[r2SCAN+rVV10] Li3VSe2S2 (space group Cmm2): principal EFG component Vzz at the S site = 1.10 ×10²¹ V/m², η of the EFG at S = 0.10, unsigned quadrupole coupling constant (QCC) of S = 1.85 MHz, highest ν_NQR(S) = 0.927 MHz
[DFT (r2SCAN)] ordered Mg0.5Zn2.5Zr2 (space group P4/mmm): resistivity–mean free path product along the worst axis = 63.9 ×10⁻¹⁶ Ω m²